Relaxed structures from a DFT study of interstitial F at the Si core of the Lomer edge dislocation in SiC (F-43m)

They can include metastable forms and reference structures, such as a clean host or a free molecule. Learned potentials proposed many of the starting structures, and made any amorphous part.

The defect in the dipole's cell (C280FSi280, charge -1), relaxed in r2SCAN:
561
Lattice="15.3561 -15.482 -1.5404 15.3562 15.482 1.5401 0 0 12.3218" pbc="T T T"
Si 15.319 -13.821 0.002
C 13.919 -12.654 0.002
C 16.973 -12.727 0.002
Si 15.751 -9.4 0.001
Si 18.83 -9.442 0.002
Si 12.74 -9.323 0.001
Si 9.73 -9.21 0.001
C 14.28 -8.27 0.001
C 17.315 -8.305 0.002
C 20.431 -8.347 0.002
C 8.188 -8.2 0.001
C 11.273 -8.213 0.001
Si 6.648 -5.168 0.004
Si 9.727 -5.168 0.004
Si 12.739 -5.08 0.004
Si 15.73 -4.99 0.002
Si 18.817 -4.945 0.002
Si 21.965 -4.875 0.002
Si 25.123 -4.875 0.002
C 8.188 -4.19 0.006
C 5.171 -4.074 0.008
C 11.204 -4.074 0.007
C 14.165 -3.91 0.002
C 17.213 -3.858 0.002
C 20.337 -3.787 0.002
C 26.751 -3.787 0.002
C 23.544 -3.688 0.002
Si 7.036 -1.052 -0.001
Si 9.338 -1.051 -0.001
Si 4.184 -0.682 0.001
Si 12.191 -0.681 0
Si 1.132 -0.583 0.002
Si 15.243 -0.583 0.001
Si 18.35 -0.515 0.002
Si 28.738 -0.515 0.002
Si 21.548 -0.363 0.002
Si 25.54 -0.363 0.002
C 15.071 -14.907 1.542
Si 14.078 -11.566 1.542
Si 17.128 -11.634 1.543
C 18.763 -10.56 1.542
C 15.668 -10.492 1.542
C 12.68 -10.378 1.542
Si 8.188 -7.188 1.542
Si 11.275 -7.192 1.542
Si 14.291 -7.202 1.542
Si 17.326 -7.193 1.542
Si 20.433 -7.198 1.541
Si 23.544 -7.202 1.541
C 6.638 -6.187 1.542
C 9.737 -6.187 1.542
C 12.784 -6.129 1.542
C 15.789 -6.084 1.542
C 18.865 -6.07 1.541
C 21.987 -6.029 1.541
Si 8.188 -3.182 1.542
Si 5.251 -3.025 1.542
Si 11.124 -3.024 1.542
Si 14.037 -2.824 1.542
Si 17.091 -2.757 1.542
Si 20.253 -2.664 1.542
Si 26.835 -2.664 1.542
Si 23.544 -2.534 1.542
C 6.771 -2.057 1.542
C 9.604 -2.057 1.542
C 3.932 -1.763 1.542
C 12.443 -1.762 1.542
C 15.461 -1.671 1.542
C 18.555 -1.61 1.542
C 28.532 -1.61 1.542
C 21.769 -1.478 1.542
C 25.319 -1.478 1.542
Si 6.238 1.43 1.542
Si 10.137 1.43 1.542
Si 3.055 1.595 1.542
Si 13.321 1.595 1.542
Si 16.412 1.661 1.542
Si 19.436 1.757 1.542
Si 27.652 1.758 1.542
Si 22.255 2.085 1.542
Si 24.833 2.085 1.542
C 8.188 2.413 1.542
C 4.784 2.655 1.542
C 11.591 2.655 1.542
C 14.758 2.755 1.542
C 17.812 2.827 1.542
C 20.7 3.046 1.542
C 26.388 3.046 1.542
C 23.544 3.321 1.542
Si 6.622 5.949 1.542
Si 9.753 5.949 1.542
Si 12.901 6.04 1.542
Si 15.98 6.082 1.542
Si 18.991 6.159 1.542
Si 22.001 6.272 1.542
C 8.188 7.118 1.542
C 11.3 7.135 1.542
C 14.416 7.177 1.542
C 17.451 7.212 1.542
C 20.459 7.269 1.541
Si 18.992 10.402 1.545
Si 12.915 10.538 1.542
Si 16.001 10.492 1.542
C 14.519 11.624 1.542
C 17.566 11.572 1.543
Si 15.32 -13.821 3.083
C 13.919 -12.655 3.082
C 16.973 -12.727 3.082
Si 15.751 -9.401 3.083
Si 18.83 -9.443 3.083
Si 12.74 -9.323 3.083
Si 9.73 -9.21 3.083
C 14.28 -8.27 3.083
C 17.315 -8.305 3.082
C 20.428 -8.342 3.079
C 8.188 -8.2 3.083
C 11.273 -8.213 3.083
Si 6.648 -5.168 3.081
Si 9.727 -5.168 3.081
Si 12.739 -5.08 3.08
Si 15.73 -4.99 3.082
Si 18.818 -4.945 3.082
Si 21.965 -4.875 3.082
Si 25.123 -4.875 3.082
C 8.188 -4.19 3.079
C 5.171 -4.074 3.077
C 11.204 -4.074 3.077
C 14.165 -3.91 3.082
C 17.213 -3.859 3.082
C 20.337 -3.787 3.082
C 26.75 -3.787 3.082
C 23.544 -3.688 3.082
Si 7.037 -1.051 3.085
Si 9.338 -1.051 3.085
Si 4.184 -0.681 3.084
Si 12.191 -0.681 3.084
Si 1.132 -0.583 3.083
Si 15.243 -0.583 3.083
Si 18.35 -0.515 3.082
Si 28.738 -0.515 3.082
Si 21.548 -0.363 3.082
Si 25.54 -0.363 3.082
C 5.902 0.374 3.081
C 10.472 0.374 3.082
C 2.804 0.513 3.083
C 13.571 0.513 3.082
C 16.66 0.575 3.082
C 19.758 0.672 3.082
C 27.33 0.673 3.082
C 22.725 1.068 3.082
C 24.363 1.068 3.082
Si 8.188 3.58 3.086
Si 4.912 3.76 3.084
Si 11.464 3.76 3.084
Si 14.603 3.848 3.083
Si 17.654 3.915 3.083
Si 20.608 4.098 3.082
Si 26.48 4.098 3.082
Si 23.544 4.287 3.082
C 6.596 4.791 3.082
C 9.78 4.791 3.082
C 12.969 4.922 3.082
C 16.064 4.989 3.082
C 19.052 5.104 3.082
C 22.013 5.266 3.082
C 25.075 5.267 3.082
Si 11.299 8.284 3.081
Si 14.406 8.289 3.082
Si 17.44 8.28 3.082
Si 20.456 8.29 3.082
C 12.866 9.412 3.081
C 15.942 9.397 3.082
C 18.947 9.352 3.082
C 9.744 9.453 3.082
Si 14.64 12.725 3.082
Si 17.694 12.658 3.082
C 16.271 13.811 3.082
C 15.073 -14.907 4.623
Si 14.078 -11.567 4.623
Si 17.13 -11.635 4.624
C 18.763 -10.561 4.623
C 15.668 -10.493 4.623
C 12.68 -10.378 4.623
Si 8.188 -7.185 4.623
Si 11.274 -7.189 4.623
Si 14.289 -7.2 4.623
Si 17.325 -7.193 4.623
Si 20.432 -7.198 4.622
Si 23.544 -7.202 4.622
C 6.64 -6.182 4.623
C 9.736 -6.182 4.623
C 12.781 -6.124 4.623
C 15.788 -6.083 4.623
C 18.865 -6.07 4.622
C 21.987 -6.029 4.622
Si 8.188 -3.18 4.616
Si 5.243 -3.031 4.616
Si 11.132 -3.031 4.616
Si 14.037 -2.822 4.623
Si 17.091 -2.757 4.623
Si 20.253 -2.664 4.623
Si 26.835 -2.664 4.623
Si 23.544 -2.534 4.622
C 6.755 -2.076 4.605
C 9.62 -2.075 4.604
C 3.928 -1.764 4.622
C 12.447 -1.763 4.622
C 15.462 -1.671 4.623
C 18.556 -1.61 4.623
C 28.532 -1.61 4.623
C 21.769 -1.478 4.623
C 25.319 -1.478 4.622
Si 6.239 1.429 4.629
Si 10.135 1.43 4.629
Si 3.057 1.596 4.625
Si 13.319 1.596 4.625
Si 16.411 1.661 4.623
Si 19.436 1.757 4.623
Si 27.652 1.758 4.623
Si 22.255 2.085 4.623
Si 24.833 2.085 4.622
C 8.188 2.429 4.631
C 4.784 2.656 4.622
C 11.591 2.656 4.622
C 14.758 2.755 4.623
C 17.812 2.827 4.623
C 20.7 3.046 4.623
C 26.388 3.046 4.622
C 23.544 3.321 4.623
Si 6.617 5.958 4.619
Si 9.759 5.958 4.619
Si 12.901 6.039 4.623
Si 15.98 6.081 4.623
Si 18.991 6.159 4.623
Si 22.002 6.272 4.623
C 8.188 7.121 4.62
C 11.303 7.14 4.619
C 14.416 7.177 4.623
C 17.451 7.212 4.623
C 20.459 7.269 4.623
Si 18.992 10.402 4.62
Si 12.914 10.537 4.622
Si 16.001 10.492 4.622
C 14.519 11.623 4.622
C 17.566 11.572 4.622
Si 7.05 -1.062 6.14
Si 9.325 -1.062 6.138
Si 15.323 -13.821 6.163
C 13.92 -12.655 6.163
C 16.976 -12.729 6.163
Si 15.75 -9.4 6.163
Si 18.83 -9.443 6.163
Si 12.74 -9.322 6.163
Si 9.73 -9.209 6.163
C 14.279 -8.269 6.163
C 17.315 -8.304 6.163
C 20.428 -8.343 6.163
C 8.188 -8.199 6.163
C 11.272 -8.211 6.163
Si 6.65 -5.161 6.162
Si 9.725 -5.162 6.162
Si 12.735 -5.076 6.163
Si 15.729 -4.988 6.163
Si 18.817 -4.945 6.163
Si 21.965 -4.875 6.163
Si 25.123 -4.875 6.163
C 8.188 -4.18 6.161
C 5.174 -4.067 6.162
C 11.201 -4.067 6.162
C 14.164 -3.908 6.163
C 17.212 -3.858 6.163
C 20.337 -3.787 6.163
C 26.751 -3.787 6.163
C 23.544 -3.688 6.163
Si 4.197 -0.675 6.161
Si 12.177 -0.674 6.162
Si 1.137 -0.581 6.163
Si 15.239 -0.581 6.163
Si 18.348 -0.514 6.163
Si 28.739 -0.514 6.163
Si 21.547 -0.364 6.163
Si 25.54 -0.363 6.163
C 5.905 0.365 6.153
C 10.467 0.367 6.154
C 2.807 0.512 6.163
C 13.568 0.513 6.163
C 16.658 0.575 6.163
C 19.758 0.672 6.163
C 27.33 0.672 6.163
C 22.725 1.068 6.163
C 24.363 1.068 6.163
Si 8.188 3.638 6.158
Si 4.915 3.756 6.168
Si 11.461 3.757 6.168
Si 14.602 3.847 6.164
Si 17.654 3.915 6.163
Si 20.608 4.098 6.163
Si 26.48 4.098 6.163
Si 23.544 4.286 6.163
C 6.587 4.812 6.154
C 9.789 4.813 6.153
C 12.969 4.921 6.163
C 16.064 4.989 6.163
C 19.052 5.104 6.163
C 22.013 5.266 6.163
C 25.075 5.266 6.163
Si 11.299 8.284 6.162
Si 14.406 8.289 6.163
Si 17.442 8.282 6.163
Si 20.458 8.293 6.163
C 12.867 9.412 6.162
C 15.943 9.398 6.163
C 18.95 9.357 6.163
C 9.744 9.453 6.162
Si 14.64 12.725 6.163
Si 17.694 12.66 6.163
C 16.269 13.811 6.163
C 15.073 -14.907 7.703
Si 14.078 -11.566 7.703
Si 17.129 -11.635 7.702
C 18.763 -10.561 7.703
C 15.668 -10.493 7.703
C 12.68 -10.378 7.703
Si 8.188 -7.183 7.703
Si 11.273 -7.188 7.703
Si 14.288 -7.199 7.703
Si 17.325 -7.192 7.703
Si 20.432 -7.198 7.704
Si 23.544 -7.202 7.704
C 6.64 -6.18 7.703
C 9.735 -6.18 7.703
C 12.78 -6.124 7.703
C 15.788 -6.083 7.703
C 18.865 -6.07 7.703
C 21.987 -6.029 7.703
Si 8.187 -3.169 7.703
Si 5.255 -3.019 7.703
Si 11.119 -3.018 7.703
Si 14.032 -2.819 7.703
Si 17.089 -2.756 7.703
Si 20.252 -2.664 7.703
Si 26.836 -2.664 7.703
Si 23.544 -2.534 7.703
C 6.767 -2.058 7.703
C 9.607 -2.056 7.703
C 3.933 -1.76 7.703
C 12.441 -1.759 7.703
C 15.459 -1.67 7.703
C 18.555 -1.61 7.703
C 28.533 -1.61 7.703
C 21.769 -1.478 7.703
C 25.319 -1.478 7.703
F 8.173 0.246 7.705
Si 6.311 1.426 7.703
Si 10.07 1.431 7.703
Si 3.069 1.599 7.703
Si 13.308 1.599 7.703
Si 16.409 1.661 7.703
Si 19.435 1.757 7.703
Si 27.653 1.758 7.703
Si 22.255 2.085 7.703
Si 24.834 2.085 7.703
C 4.796 2.643 7.703
C 8.189 2.59 7.703
C 11.581 2.645 7.703
C 14.756 2.753 7.703
C 17.812 2.827 7.703
C 20.7 3.045 7.703
C 26.388 3.045 7.703
C 23.544 3.32 7.703
Si 6.618 5.958 7.703
Si 9.758 5.958 7.703
Si 12.902 6.039 7.703
Si 15.981 6.082 7.703
Si 18.992 6.16 7.703
Si 22.002 6.273 7.703
C 8.188 7.122 7.703
C 11.303 7.14 7.703
C 14.417 7.178 7.703
C 17.452 7.213 7.703
C 20.459 7.271 7.704
Si 18.996 10.406 7.703
Si 12.915 10.537 7.703
Si 16.002 10.493 7.703
C 14.519 11.624 7.703
C 17.567 11.574 7.703
Si 15.32 -13.821 9.243
C 13.919 -12.655 9.243
C 16.973 -12.727 9.243
Si 15.75 -9.4 9.243
Si 18.83 -9.443 9.242
Si 12.74 -9.322 9.243
Si 9.73 -9.209 9.243
C 14.279 -8.269 9.243
C 17.315 -8.304 9.243
C 20.428 -8.342 9.247
C 8.188 -8.199 9.243
C 11.272 -8.211 9.243
Si 6.65 -5.162 9.244
Si 9.725 -5.162 9.244
Si 12.735 -5.076 9.243
Si 15.729 -4.988 9.243
Si 18.817 -4.945 9.243
Si 21.965 -4.875 9.243
Si 25.123 -4.875 9.243
C 8.188 -4.18 9.245
C 5.174 -4.067 9.244
C 11.201 -4.067 9.244
C 14.164 -3.908 9.243
C 17.212 -3.858 9.243
C 20.337 -3.787 9.243
C 26.751 -3.787 9.243
C 23.544 -3.688 9.243
Si 4.197 -0.675 9.245
Si 12.178 -0.675 9.245
Si 1.137 -0.581 9.243
Si 15.239 -0.581 9.243
Si 18.348 -0.514 9.243
Si 28.739 -0.514 9.243
Si 21.547 -0.364 9.243
Si 25.541 -0.363 9.243
C 2.807 0.512 9.243
C 13.568 0.512 9.243
C 16.658 0.575 9.243
C 19.758 0.672 9.243
C 27.33 0.672 9.243
C 22.725 1.067 9.243
C 24.363 1.068 9.243
Si 8.188 3.638 9.248
Si 4.915 3.756 9.238
Si 11.461 3.757 9.238
Si 14.602 3.848 9.242
Si 17.654 3.915 9.243
Si 20.608 4.098 9.243
Si 26.48 4.098 9.243
Si 23.544 4.286 9.243
C 12.969 4.922 9.243
C 16.064 4.989 9.243
C 19.052 5.104 9.243
C 22.013 5.266 9.243
C 25.075 5.267 9.243
Si 11.299 8.284 9.244
Si 14.407 8.289 9.243
Si 17.443 8.283 9.243
Si 20.459 8.294 9.243
C 12.867 9.412 9.244
C 15.944 9.399 9.243
C 18.951 9.358 9.243
C 9.744 9.453 9.244
Si 14.642 12.726 9.243
Si 17.699 12.663 9.243
C 16.271 13.812 9.243
Si 7.05 -1.062 9.267
Si 9.325 -1.062 9.268
C 5.905 0.365 9.254
C 10.467 0.367 9.252
C 6.587 4.812 9.252
C 9.789 4.813 9.253
C 15.071 -14.907 10.783
Si 14.077 -11.566 10.783
Si 17.128 -11.634 10.783
C 18.762 -10.56 10.784
C 15.668 -10.492 10.783
C 12.68 -10.378 10.783
Si 8.188 -7.185 10.783
Si 11.274 -7.189 10.783
Si 14.289 -7.2 10.783
Si 17.325 -7.193 10.783
Si 20.432 -7.198 10.785
Si 23.544 -7.202 10.784
C 6.64 -6.182 10.783
C 9.736 -6.182 10.783
C 12.781 -6.124 10.783
C 15.788 -6.083 10.783
C 18.865 -6.07 10.784
C 21.987 -6.029 10.784
Si 8.188 -3.18 10.79
Si 5.243 -3.031 10.79
Si 11.132 -3.031 10.79
Si 14.037 -2.822 10.783
Si 17.091 -2.756 10.783
Si 20.252 -2.663 10.783
Si 26.835 -2.664 10.783
Si 23.544 -2.534 10.783
C 6.755 -2.076 10.802
C 9.62 -2.075 10.802
C 3.928 -1.764 10.785
C 12.447 -1.764 10.784
C 15.462 -1.671 10.783
C 18.556 -1.61 10.783
C 28.532 -1.61 10.783
C 21.769 -1.478 10.783
C 25.319 -1.478 10.783
Si 6.238 1.429 10.777
Si 10.136 1.43 10.777
Si 3.056 1.596 10.781
Si 13.319 1.596 10.781
Si 16.411 1.661 10.783
Si 19.436 1.757 10.783
Si 27.652 1.758 10.783
Si 22.255 2.085 10.783
Si 24.833 2.085 10.783
C 8.188 2.428 10.774
C 4.783 2.656 10.784
C 11.591 2.656 10.784
C 14.758 2.755 10.783
C 17.812 2.827 10.783
C 20.7 3.045 10.783
C 26.388 3.046 10.783
C 23.544 3.321 10.783
Si 6.616 5.958 10.787
Si 9.759 5.958 10.787
Si 12.902 6.039 10.783
Si 15.981 6.082 10.783
Si 18.992 6.16 10.783
Si 22.002 6.273 10.783
C 8.188 7.121 10.786
C 11.303 7.14 10.787
C 14.417 7.177 10.784
C 17.452 7.213 10.783
C 20.459 7.271 10.783
Si 18.996 10.406 10.783
Si 12.915 10.537 10.784
Si 16.002 10.493 10.783
C 14.519 11.624 10.784
C 17.567 11.574 10.783
C 5.902 0.373 12.325
C 10.473 0.374 12.325
C 2.804 0.513 12.324
C 13.571 0.513 12.324
C 16.66 0.575 12.324
C 19.758 0.672 12.324
C 27.33 0.672 12.324
C 22.725 1.068 12.324
C 24.363 1.068 12.324
Si 8.188 3.58 12.32
Si 4.912 3.76 12.322
Si 11.464 3.76 12.322
Si 14.603 3.848 12.323
Si 17.654 3.915 12.323
Si 20.608 4.098 12.323
Si 26.48 4.098 12.323
Si 23.544 4.286 12.323
C 6.596 4.791 12.324
C 9.78 4.791 12.325
C 12.969 4.922 12.324
C 16.064 4.989 12.323
C 19.052 5.104 12.323
C 22.013 5.266 12.323
C 25.075 5.266 12.323
Si 11.299 8.284 12.325
Si 14.406 8.289 12.324
Si 17.442 8.282 12.324
Si 20.458 8.293 12.323
C 12.867 9.412 12.325
C 15.943 9.398 12.324
C 18.95 9.357 12.324
C 9.744 9.453 12.325
Si 14.641 12.726 12.324
Si 17.694 12.66 12.324
C 16.27 13.811 12.324
